Formula & Space group & Method & Bulk modulus [GPa] \\
\hline
Ga$_{4}$SnSb$_{2}$Te & I-42m, no. 121 & PET-OMAD-S (machine-learned potential) & 46 \\